DFT results

crystal, case, theory, remark, energy of the transition state with respect to the separated reactants [eV], activation barrier relative to the adsorbed state [eV], "shift of the transition-state energy by the inhibitor, inhibited less uninhibited surface, each at its best site [eV]", ΔE_rxn (separated reactants → adsorbed products) [eV], reaction energy from the separated reactants to the separated products [eV]
methyl-functionalized amorphous SiO2 (model of SiOCH) with 2.8 Si-CH3/nm² and 1.4 OH/nm², "reaction O-H* + HfCl4 → O-HfCl3* + HCl at a full inhibitor layer of (dimethylamino)trimethylsilane (bound by SiMe3(NMe2) + H* → SiC3H9* + C2H7N; 0.7 per nm²), 1.45 nm² supercell", HSE06-D3(BJ)//r2SCAN+rVV10, not checked against measurements; one patch of a glass that a learned potential made; the slab may have a lower form, 0.14, 0.77, 0.54, -0.17, 0.16